Simulation summary

According to r²SCAN, intermetallic La2YNi2 in P4/mbm, no. 127 has a spectral width of the hyperbolic regime of 0.00 eV and a mean imaginary part of the interband dielectric function from 800 to 2500 nm of 47.
At the r²SCAN level, intermetallic Mg5Ag2Ga2 in C2/m, no. 12 shows a spectral width of the hyperbolic regime of 0.00 eV and a mean imaginary part of the interband dielectric function from 800 to 2500 nm of 57.
According to r²SCAN, intermetallic YPd5Sn in P4/mmm, no. 123 has a spectral width of the hyperbolic regime of 0.00 eV and a mean imaginary part of the interband dielectric function from 800 to 2500 nm of 19.
According to r²SCAN, intermetallic ScMg6Ag in P4/mmm, no. 123 has a spectral width of the hyperbolic regime of 0.00 eV and a mean imaginary part of the interband dielectric function from 800 to 2500 nm of 54.
At the r²SCAN level, Y4Au3Ge (yttrium gold germanide) in Pmm2, no. 25 shows a spectral width of the hyperbolic regime of 0.00 eV and a mean imaginary part of the interband dielectric function from 800 to 2500 nm of 33.
At the r²SCAN+rVV10 level, InSb3 (indium antimonide) in P4/nmm, no. 129 shows a spectral width of the hyperbolic regime of 0.32 eV and a mean imaginary part of the interband dielectric function from 800 to 2500 nm of 29.
According to r²SCAN, intermetallic La2AgZn7 in P-4m2, no. 115 has a spectral width of the hyperbolic regime of 0.00 eV and a mean imaginary part of the interband dielectric function from 800 to 2500 nm of 42.
According to r²SCAN, intermetallic YCuIn2 in I4/mmm, no. 139 has a spectral width of the hyperbolic regime of 0.00 eV and a mean imaginary part of the interband dielectric function from 800 to 2500 nm of 43.
According to r²SCAN, Ta6W5Al in Immm has a spectral width of the hyperbolic regime of 0.00 eV and a mean imaginary part of the interband dielectric function from 800 to 2500 nm of 44.
According to r²SCAN, intermetallic RhZn2 in Cmcm, no. 63 has a spectral width of the hyperbolic regime of 0.00 eV and a mean imaginary part of the interband dielectric function from 800 to 2500 nm of 26.
At the r²SCAN level, intermetallic InGa4Bi in P6/mmm, no. 191 shows a spectral width of the hyperbolic regime of 0.00 eV and a mean imaginary part of the interband dielectric function from 800 to 2500 nm of 66.
At the r²SCAN level, Ca2Ga3Ge (calcium gallium germanide) in Pmm2, no. 25 shows a spectral width of the hyperbolic regime of 0.00 eV and a mean imaginary part of the interband dielectric function from 800 to 2500 nm of 8.1.